Simulation summary

With r2SCAN meta-GGA, we obtain for V2RuIr (space group No. 38) a magnetic moment per atom of 0.00 μB/atom.
Calculations on Nb12NiGa3 (space group No. 47) with r2SCAN meta-GGA yield a magnetic moment per atom of 0.00 μB/atom.